Computed values

Q: What does LAK on r2SCAN geometries give for an O atom (bonded to 2 Ga and 1 Zn at 1.85 to 1.95 Å) (the lower in coupling of 2 such) in amorphous InGaZnO4 (defect-free, quenched sample 8) (remark: such values missed their lab check; a learned potential made the glass)?
A: The quadrupole coupling C_Q of ¹⁷O is 3.59 MHz.